{"compound": "CsCu2BiCl6", "space_group": "R-3", "system": "-1% strain applied along the [0001] axis", "method": "GGA-PBEsol", "lowest optical phonon at the zone centre (negative if imaginary) [cm⁻¹]": 23.19, "mean electronic relative permittivity": 3.662, "long-wavelength refractive index (mean over directions)": 1.914, "birefringence (extraordinary less ordinary index)": -0.370}
{"compound": "ordered CsCuClI0.5Br0.5", "space_group": "Amm2", "system": "+4.5% strain applied along the [001] axis", "method": "PET-MAD-S 1.6 (machine-learned potential)", "lowest optical phonon at the zone centre (negative if imaginary) [cm⁻¹]": 36.69}
{"compound": "Sr2HfO4", "space_group": "Pbam", "system": "+3% (001) biaxial strain", "method": "PET-OMat-S (machine-learned potential)", "lowest optical phonon at the zone centre (negative if imaginary) [cm⁻¹]": 53.53}
{"compound": "InSnSb", "space_group": "F-43m", "method": "PBEsol+D3", "lowest optical phonon at the zone centre (negative if imaginary) [cm⁻¹]": 71.82}
{"compound": "CaRh2GaSi", "space_group": "I4mm", "system": "at 10 GPa", "method": "GGA-PBEsol", "lowest optical phonon at the zone centre (negative if imaginary) [cm⁻¹]": 163.3}
{"compound": "TlO", "space_group": "I4/mmm", "method": "GGA-PBEsol", "lowest optical phonon at the zone centre (negative if imaginary) [cm⁻¹]": 79.53}
{"compound": "Ta2N (ditantalum nitride)", "space_group": "P63/mmc", "method": "r²SCAN", "lowest optical phonon at the zone centre (negative if imaginary) [cm⁻¹]": 34.05}
{"compound": "ordered Zn0.25Cd0.75Se0.25Te0.75", "space_group": "R3m", "method": "SevenNet-0 (machine-learned potential)", "lowest optical phonon at the zone centre (negative if imaginary) [cm⁻¹]": 23.98}